First-principles data

amorphous phase of In-Ga-Zn-O with 2:1:2 cation stoichiometry, Zn atom (neighbours O at 1.98, 2.00 and 2.00 Å; H at 1.65 Å; nearest metal In at 2.94 Å; 1.65 Å from the defect) at interstitial H (charge -1; as H on metal; nearest metals Zn at 1.7 Å, Ga at 2.0 Å, Zn at 2.0 Å, Ga at 3.1 Å and Zn at 3.2 Å)
functional: r2SCAN ΔSCF
remark: not checked against measurements; a learned potential made the glass; usually not the lowest form at this charge; without the cell's charged background, about 0.2 eV higher per unit of positive charge
Zn 2p binding energy relative to the average for zinc in the defect-free film: 0.18 eV

amorphous In-Zn oxide (In:Zn = 1:2), Zn atom (with a share of the trapped electrons; neighbours O at 1.92, 2.03 and 2.09 Å; nearest metal Zn at 2.58 Å; 1.6 Å from the defect) at an O vacancy (charge 0; the missing O was bonded to 3 In and 2 Zn; nearest metals Zn at 1.6 Å, In at 1.9 Å, In at 2.4 Å, Zn at 2.4 Å and In at 2.7 Å)
functional: LAK ΔSCF on r2SCAN geometries
remark: not checked against measurements; a learned potential made the glass; includes a lasting rearrangement of the glass
Zn 2p binding energy relative to the average for zinc in the defect-free film: -0.26 eV

amorphous oxide of In and Zn in the atomic ratio 1:3, Zn atom (with a share of the trapped electrons; neighbours O at 2.00, 2.09 and 2.14 Å; nearest metal Zn at 2.47 Å; 1.85 Å from the defect) at an O vacancy holding one H (charge -1; as H on metal; the missing O was bonded to 1 In and 3 Zn; nearest metals Zn at 1.5 Å, Zn at 1.9 Å, In at 2.2 Å, Zn at 2.7 Å and Zn at 2.9 Å)
functional: r2SCAN ΔSCF
remark: not checked against measurements; a learned potential made the glass; it may ionize in a larger cell; metals trap two of the electrons, and in HSE06 such forms are almost never as stable as charge +1; without the cell's charged background, about 0.2 eV higher per unit of positive charge
Zn 2p binding energy relative to the average for zinc in the defect-free film: 0.12 eV

amorphous oxide of Ga and Zn in the atomic ratio 1:5, Zn atom (with a share of the trapped electrons; neighbours O at 1.97, 1.98 and 2.12 Å; nearest metal Zn at 2.49 Å; 1.86 Å from the defect) at an O vacancy (charge 0; the missing O was bonded to 1 Ga and 3 Zn; nearest metals Zn at 1.4 Å, Zn at 1.8 Å, Zn at 1.9 Å, Ga at 3.0 Å and Zn at 3.4 Å)
functional: r2SCAN ΔSCF
remark: not checked against measurements; a learned potential made the glass; includes a lasting rearrangement of the glass
Zn 2p binding energy relative to the average for zinc in the defect-free film: -0.14 eV